Calculated properties

According to HISS, an N dangling bond (backed by two Si and one Ga) with added H near the interface of Si3N4 on the polar faces of Al0.25Ga0.75N (1.3 Å into the amorphous Si3N4 from interface 1, the metal face, (0001), of Al0.25Ga0.75N against Si3N4) (remark: one site in one model; shallow levels aren't counted; a lower structure may be missing; a form with H as a separate proton is probably lower) has a defect charge q stable over the whole Al0.25Ga0.75N bandgap of 0.00 e.

At the HISS level, a regular near-interface Si–Si bond in SiO2/Si(001) model 3 (1.6 Å into the Si from interface 1, total charge 0, reaction: Si-Si + H2S → Si-SH + H-Si) (remark: one path at one site in one model; an end point may not be fully relaxed; more than one step, with one saddle converged; not checked against measurements) shows a transition-state energy relative to the isolated neutral site and gas-phase H2S of 3.20 eV.

At the rev-vdW-DF2 level, subsurface interstitial F under the Ru/Si-terminated CsCl-type RuSi(110) surface (1.4 F atoms/nm², most stable site 2.15 to 4.3 Å deep) shows a wavenumber ν̃ of the lowest of three localised fluorine vibrations in a static lattice of 273 cm^-1, a F vib. freq. (fixed host, 2nd highest of 3 modes) of 292 cm^-1 and a wavenumber ν̃ of the highest of three localised fluorine vibrations in a static lattice of 628 cm^-1.

At the B3LYP-D4/C-PCM level, the second transition state in the aqueous oxidation of the Si-H bond of SiH(SiH3)2-H (a cluster model of silicon) by H2O2 (2 further explicit waters, etchant at 1 mol/L, multistep oxidation; at this point: H-O forms, Si-H breaks and O-O breaks) shows a Si–H distance to the leaving group of 1.558 Å and an imaginary frequency (absolute value) of 656 cm^-1.

According to HSE06 on r2SCAN+rVV10 geometries, wz-AlN alloyed with P at an anion fraction of 2.08% (stress: 0, cell: Al48PN47, polarization switching: homogeneous, path: via layered hexagonal) has a calculated Eg (at the transition state) of 4.3 eV.

At the r2SCAN+rVV10//rev-vdW-DF2 level, the reaction Ti(NH2)Cp2* → TiCp2(NH)* + H* on N/Ti-terminated TiN(100) (remark: this method puts whole depositions too far uphill) shows an energy change of the surface reaction, each species adsorbed on its own of 0.34 eV.

According to r2SCAN+rVV10, one B atom on free-standing monolayer h-BN with a four-atom hole (one B and its three neighbours) (remark: r2SCAN+rVV10 missed the one such barrier measured; bonds of the sheet break open; changing places with one of the sheet's atoms may be far easier) has a TS energy for crossing the sheet (free-atom reference) of -3.69 eV and an ETS for crossing the sheet vs an adatom on the pristine sheet of -3.06 eV.

According to HSE06, a Pt_{i} center in ordered In0.75Al0.25As (P-43m, #215) (chemically ordered alloy) (remark: a lower state may be missing; this method missed its lab check on levels) has a FWHM at room temperature of the luminescence from electron capture by a centre of charge +1 of 0.29 eV.

At the r²SCAN level, SiC (P63mc, #186) (WZ, [2-1-10] tension, other σij = 0) shows a smallest Christoffel matrix eigenvalue ρv² over all directions at 22.5% tensile strain of 43.0 GPa.

At the PBEsol on r2SCAN geometries level, Pd diffusing by the vacancy mechanism in IrSi (Pnma, #62) (Si-substitutional, in a pair with V_Si, axes chosen so that c > a > b, rich limits at Δμi = 0 or zero vacancy formation energy, whichever is reached first, without other compounds) (remark: the same calculation in r2SCAN missed its lab check; an upper bound; diffusion in real samples may be far faster) shows a diffusion activation energy at the equilibrium vacancy concentration under Ir-rich conditions of 2.60 eV and a diffusion activation energy at the equilibrium vacancy concentration under Si-rich conditions of 4.05 eV.

According to r2SCAN+rVV10, a rock-salt MgO supercell with 8 of its 16 Mg atoms replaced by Zn (one quasi-random structure, cell and atomic positions fully optimized) (remark: not checked against measurements) has a ΔE vs. 0.5 rocksalt MgO + 0.5 wurtzite ZnO of 71.2 meV per formula unit.

At the harmonic transition-state theory on RPBE//rev-vdW-DF2 level, the reaction TaF5* → TaF4* + F* on Al-terminated Al3Ta(110) precovered with 5.0 C2H5 per nm² (1.4 nm² cell) (remark: the layer rearranges into a higher form than its reference, and a lower one may exist; may be too fast, as any rise to the separated fragments isn't counted; the reactant is unbound in this method, so this means little) shows a log10 of the forward rate constant in s⁻¹ at 200 °C of 10.5, a log10 of the forward rate constant in s⁻¹ at 300 °C of 10.9 and a log10 of the forward rate constant in s⁻¹ at 400 °C of 11.1.